Calculated properties

We ran DFT (LDA) on a bilayer of α-In2Se3-type Al2Se3 (fourfold side down) sliding from AbBcA BcCaB to AbBcA CaAbC stacking (stacking listed bottom to top, anions in uppercase) (remark: not checked against measurements; rough, as the gap is nearly or fully closed) and found that its shift in the vacuum electrostatic potential step, Δ(V_above − V_below) is 8.8 mV, its switchable 2D polarization (half the absolute change in out-of-plane dipole moment per unit area) is 0.039 pC/m and its peak interlayer shear stress (out of AbBcA BcCaB stacking) is 302 MPa.